Formula; Space group; Theory; Bulk elastic modulus [GPa]
Mg₂CdZnTe₄; #8; r2SCAN+rVV10; 42
CuO (copper monoxide); #15; r2SCAN+U; 134
PdSn₂O₆; #136; r2SCAN meta-GGA; 212
HgCd₃Se₄; #186; r2SCAN+rVV10; 54
Ba₄Cu₇Sn₁₉; #217; r2SCAN+rVV10; 51
GdYO₂Se; #156; r2SCAN meta-GGA; 115
FeCo₄Ni₂CuB₄; #6; r2SCAN meta-GGA; 244
LiAl7; P4/mmm; r2SCAN meta-GGA; 80
TiSeS; #156; r2SCAN+rVV10; 38
Y4Ta19Bi4Sb6O4; P1; r2SCAN+rVV10; 136
Sc2GeSb; Cmcm; r2SCAN meta-GGA; 78
Sc3SiS2; Immm; r2SCAN meta-GGA; 94